Computed values

formula	case	functional	transition-state Bader charge of the reacting Ru atom [e]	transition-state Bader charge of the reacting Hf atom [e]	transition-state Bader charge of the reacting Cl atom [e]
bare Ru(0001)	reaction HfCl4 → HfCl3* + Cl* at a full inhibitor layer of aniline (bound by aniline → C6H6N* + ½ H2; 1.9 per nm²), less one molecule per cell,, 1.57 nm² cell	r2SCAN+rVV10	0.07	2.04	-0.59